First-principles data

Calculations on Zn at the Σ13 (431)[-111] symmetric tilt grain boundary in fcc Cu (substituting for Cu, 3.07 solute atoms per nm²) with DFT (r2SCAN) yield a shortest Zn-Cu distance of 2.52 Å, a Bader charge of the Zn solute of 0.31 e and an expansion normal to the boundary, relative to the clean one of 0.06 Å.